Simulation summary

According to DFT-r2SCAN, an O atom (bonded to 2 Ga and 1 Zn; 2.72 Å from the defect) at interstitial H (charge +1; as a hydroxyl; nearest metals Ga at 2.5 Å, Ga at 2.6 Å, Ga at 2.7 Å, Zn at 2.9 Å and Ga at 2.9 Å) in amorphous Ga-Zn oxide (Ga:Zn = 2:1) (remark: such values missed their lab check; a learned potential made the glass; includes a lasting rearrangement of the glass) has a ¹⁷O quadrupolar coupling constant C_Q of 5.54 MHz and an EFG tensor asymmetry of 0.39. According to LAK on r²SCAN geometries, an O atom (bonded to 2 In and 1 Ga; 3.32 Å from the defect) at an O vacancy (charge 0; the missing O was bonded to 1 In and 2 Ga; nearest metals Ga at 1.5 Å, Ga at 1.7 Å, In at 2.7 Å, Ga at 3.3 Å and Zn at 3.6 Å) in amorphous In-Ga-Zn oxide (In:Ga:Zn = 3:2:1) (remark: such values missed their lab check; a learned potential made the glass) has a ¹⁷O quadrupolar coupling constant C_Q of 5.10 MHz. At the DFT-r2SCAN level, an O atom (neighbours Ga at 1.88 Å (which has 4 O), Zn at 2.01 Å (4 O), Zn at 2.04 Å (4 O), Zn at 2.07 Å (4 O); 3.14 Å from the defect) at an O vacancy (charge +2; the missing O was bonded to 2 Ga and 1 Zn; nearest metals Ga at 3.0 Å, Zn at 3.0 Å, Ga at 3.0 Å, Ga at 3.0 Å and Ga at 3.7 Å) in amorphous Ga-Zn-O with Ga:Zn = 1:1 (remark: such values missed their lab check; a learned potential made the glass; includes a lasting rearrangement of the glass) shows a ¹⁷O quadrupolar coupling constant C_Q of 2.85 MHz and an EFG tensor asymmetry of 0.85. According to HSE06 on r²SCAN geometries, an O atom (bonded to 3 In at 2.04 to 2.14 Å) in amorphous In-Ga-O with In:Ga = 2:1 (quenched, defect-free, sample ID 6) (remark: such values missed their lab check; a learned potential made the glass) has a ¹⁷O quadrupolar coupling constant C_Q of 6.22 MHz. According to LAK on r²SCAN geometries, an O atom (bonded to 2 In and 1 Ga; 3.50 Å from the defect) at an O vacancy (charge 0; the missing O was bonded to 1 In and 2 Ga; nearest metals Ga at 1.5 Å, Ga at 1.7 Å, In at 2.2 Å, Ga at 3.5 Å and Ga at 3.6 Å) in amorphous In-Ga oxide (In:Ga = 1:5) (remark: such values missed their lab check; a learned potential made the glass) has a ¹⁷O quadrupolar coupling constant C_Q of 5.63 MHz. According to DFT-r2SCAN, an O atom (bonded to 4 In at 2.15 to 2.22 Å) in amorphous In-Zn oxide (In:Zn = 5:1) (defect-free, quenched sample 5) (remark: such values missed their lab check; a learned potential made the glass) has a ¹⁷O quadrupolar coupling constant C_Q of -2.74 MHz and an EFG tensor asymmetry of 0.73. At the LAK on r²SCAN geometries level, an O atom (bonded to 2 In, 1 Ga and 1 Zn; 3.61 Å from the defect) at an O vacancy with one H 4.2 Å away (charge -1; as H on metal; the missing O was bonded to 2 In and 2 Ga; the metals nearest to the vacant site are In at 1.6 Å, Zn at 1.8 Å, Ga at 1.9 Å, Ga at 3.1 Å and Ga at 3.6 Å) in a-InGaZnO (In:Ga:Zn = 2:3:1) (remark: such values missed their lab check; a learned potential made the glass; it may ionize in a larger cell; metals trap two of the electrons, and in HSE06 such forms are almost never as stable as charge +1) shows a ¹⁷O quadrupolar coupling constant C_Q of -3.18 MHz. According to LAK on r²SCAN geometries, an O atom (bonded to 2 In and 2 Zn; to 1 In and 2 Zn without the defect; 2.82 Å from the defect) at an O vacancy holding one H (charge -1; as H on metal; the missing O was bonded to 2 In and 1 Zn; nearest metals In at 1.4 Å, In at 2.0 Å, Zn at 3.1 Å, Zn at 3.2 Å and In at 3.7 Å) in amorphous In-Zn-O with In:Zn = 2:1 (remark: such values missed their lab check; a learned potential made the glass; metals trap two of the electrons, and in HSE06 such forms are almost never as stable as charge +1; includes a lasting rearrangement of the glass) has a ¹⁷O quadrupolar coupling constant C_Q of -2.26 MHz. According to HSE06 on r²SCAN geometries, an O atom (bonded to 1 In and 2 Ga; 3.50 Å from the defect) at interstitial H (charge +1; as a hydroxyl; nearest metals Ga at 2.5 Å, In at 2.9 Å, In at 2.9 Å, Ga at 3.0 Å and Ga at 3.2 Å) in amorphous In-Ga-O with In:Ga = 1:2 (remark: such values missed their lab check; a learned potential made the glass; the structure isn't a minimum in HSE06) has a ¹⁷O quadrupolar coupling constant C_Q of 5.05 MHz. At the DFT-r2SCAN level, an O atom (bonded to 1 Ga and 2 Zn; 2.76 Å from the defect) at an O vacancy (charge +2; the missing O was bonded to 2 Ga and 1 Zn; nearest metals Ga at 2.1 Å, Zn at 2.6 Å, Zn at 3.0 Å, Ga at 3.3 Å and Zn at 3.4 Å) in amorphous Ga-Zn-O with Ga:Zn = 1:5 (remark: such values missed their lab check; a learned potential made the glass) shows a ¹⁷O quadrupolar coupling constant C_Q of 6.52 MHz and an EFG tensor asymmetry of 0.79. According to HSE06 on r²SCAN geometries, an O atom (bonded to 1 In and 2 Ga; to 2 In and 2 Ga without the defect; 2.46 Å from the defect) at an O vacancy (charge 0; the missing O was bonded to 1 In, 2 Ga and 1 Zn; nearest metals Ga at 1.5 Å, Zn at 1.8 Å, In at 2.3 Å, Ga at 2.8 Å and Zn at 3.1 Å) in amorphous In-Ga-Zn oxide (In:Ga:Zn = 1:4:1) (remark: such values missed their lab check; a learned potential made the glass) has a ¹⁷O quadrupolar coupling constant C_Q of 4.63 MHz. At the DFT-r2SCAN level, an O atom (bonded to 2 In and 1 Ga at 1.85 to 2.16 Å) in amorphous In-Ga-O with In:Ga = 1:1 (quenched, defect-free, sample ID 7) (remark: such values missed their lab check; a learned potential made the glass) shows a ¹⁷O quadrupolar coupling constant C_Q of 5.70 MHz and an EFG tensor asymmetry of 0.07. At the DFT-r2SCAN level, an O atom (bonded to 3 In; 2.97 Å from the defect) at interstitial H (charge -1; as H on metal; nearest metals In at 1.9 Å, In at 1.9 Å, In at 2.4 Å, In at 3.1 Å and In at 3.2 Å) in amorphous In-Ga oxide (In:Ga = 3:1) (remark: such values missed their lab check; a learned potential made the glass; usually not the lowest form at this charge) shows a ¹⁷O quadrupolar coupling constant C_Q of 4.80 MHz and an EFG tensor asymmetry of 0.74. At the DFT-r2SCAN level, an O atom (bonded to 3 Ga; 2.23 Å from the defect) at an O vacancy holding one H (charge +1; as H on metal; the missing O was bonded to 3 Ga; nearest metals Ga at 1.9 Å, Ga at 2.0 Å, Ga at 2.3 Å, Ga at 3.4 Å and Ga at 3.4 Å) in amorphous Ga-Zn-O with Ga:Zn = 5:1 (remark: such values missed their lab check; a learned potential made the glass) shows a ¹⁷O quadrupolar coupling constant C_Q of 5.07 MHz and an EFG tensor asymmetry of 0.47. According to DFT-r2SCAN, an O atom (bonded to 1 Ga and 3 Zn at 1.86 to 2.16 Å) (the higher in coupling of 2 such) in amorphous Ga-Zn-O with Ga:Zn = 1:2 (quenched, defect-free, sample ID 4) (remark: such values missed their lab check; a learned potential made the glass) has a ¹⁷O quadrupolar coupling constant C_Q of 3.20 MHz and an EFG tensor asymmetry of 0.78. According to DFT-r2SCAN, an O atom (bonded to 2 In and 2 Zn; 3.10 Å from the defect) at interstitial H (charge +1; as a hydroxyl; nearest metals Zn at 2.5 Å, Zn at 2.6 Å, Zn at 2.6 Å, Zn at 2.7 Å and Zn at 2.9 Å) in amorphous In-Zn-O with In:Zn = 1:2 (remark: such values missed their lab check; a learned potential made the glass) has a ¹⁷O quadrupolar coupling constant C_Q of 1.50 MHz and an EFG tensor asymmetry of 0.80.